DFT results

Compound	Space group	System	Functional	Remark	Result
La2LuO3	P-3m1	-	WC+SOC	-	near-Fermi-level density of states (DOS, window half-width ≈ 0.2 eV) 0.475 states/eV per atom
Ca2Sn3O8	C2/m	-	PBEsol	without LO-TO splitting	highest Γ-point phonon frequency 608 cm-1
Ge2SiC	P3m1	-	HSE06	-	formation energy 0.48 eV atom⁻¹
Mg2La2Ag2Si3Ge	C2	-	vdW-DF2	-	volume 22.6 Å^3/atom
AlGeO3	P-31m	-	HSE06	-	theoretical E_g (direct) 5.060 eV
rock-salt niobium carbide	Fm-3m	[111] axis strained by +2.25%, remaining dimensions unchanged	r²SCAN	-	lowest zone-center optical phonon frequency (negative if imaginary) 482.4 cm-1
PdNiAuIn	Pmmm	-3% biaxial strain in the (001) plane	r²SCAN	-	lowest zone-center optical phonon frequency (negative if imaginary) 85.89 cm-1
CsRbNa2S2	P4mm	-	r²SCAN+D3(BJ)	-	directionally averaged hole effective mass (harmonic mean) 1.351 m_0
Sr2ZnO3	Immm	-	r²SCAN	-	lowest zone-center optical phonon frequency (negative if imaginary) -201.6 cm-1; orientationally averaged electronic relative permittivity ε_r,∞ 4.073; mean long-wavelength refractive index 2.018
GaAlSb2	P21/m	-	LDA	-	volume 28.4 Å^3/atom
AgBiF4	I41/amd	+2.4% biaxial strain in the (001) plane, other dimensions held	PBEsol	without LO-TO splitting	highest Γ-point phonon frequency 393 cm-1
HCdOF	Pnma	-	PBEsol	-	lowest zone-center optical phonon frequency (negative if imaginary) 46.75 cm-1
Zr2CuZn	P4/mmm	-	HSE12s	-	bulk elastic modulus 111 GPa
RbLiZnF6	P312	-	HSE06	-	near-Fermi-level density of states (DOS, window half-width ≈ 0.2 eV) 0.854 states/eV per atom
CaNiZnAl2	I4mm	-	HISS	-	theoretical band-gap energy 0.00 eV
ordered Ge0.125Si0.875	P3m1	-	PBEsol on HSE06 bands + SOC	doubtful	isotropically averaged hole mobility (T = 300 K) 2191 cm² V⁻¹ s⁻¹; basal-plane hole mobility at 300 K 2702 cm² V⁻¹ s⁻¹; mean mobility of holes parallel to the strained plane at 300 K 1936 cm² V⁻¹ s⁻¹; hole mobility μ_h normal to the plane of strain at 300 K 2702 cm² V⁻¹ s⁻¹